DFT results

DFT-PBEsol gives Cl substituting for Si at the coincidence interface of tetragonal MoSi2(110) with β-Si3N4(0001) (one solute atom per 0.53 nm², matched at 3:1 surface cells, rotated by 29.9°, Si3N4 strained by 3.1% and 2.8%) (remark: not checked against measurements; an idealized interface, with no sites tried inside the Si3N4) a solute segregation energy to the energetically preferred site from a substitutional site in bulk MoSi$_2$ (negative if bound) of -2.86 eV.
DFT-r2SCAN predicts that P substituting for Mo at the (112)[1-10] symmetric tilt grain boundary in C11b MoSi2 (substituting on the most compressed Mo site, one solute atom per 0.82 nm²) (remark: not checked against measurements; the solute relaxes over 1 Å off that site) has a solute binding energy relative to a substitutional site in bulk MoSi$_2$, negative if bound of -2.07 eV.
RPBE gives Si substituting for Mo at the metastable form of the coincidence interface of tetragonal MoSi2(110) with O-terminated α-quartz SiO2(0001) (one antisite atom per 1.59 nm², matched at 9:7 surface cells, rotated by 19°, SiO2 strained by 4.4% and 4%) (remark: not checked against measurements; an idealized interface, with no sites tried inside the SiO2; the partner has distorted; the clean interface may be only metastable) a solute segregation energy to the energetically preferred site from a substitutional site in bulk MoSi$_2$ (negative if bound) of -6.47 eV.
RPBE gives Mo substituting for Si at the coincidence interface of tetragonal MoSi2(110) with Ti-terminated TiN(111) (one antisite atom per 0.71 nm², matched at 4:9 surface cells, rotated by 0.1°, TiN strained by 0.9% and 0.6%) (remark: not checked against measurements; an idealized interface, with no sites tried inside the TiN) a solute segregation energy to the energetically preferred site from a substitutional site in bulk MoSi$_2$ (negative if bound) of -2.15 eV.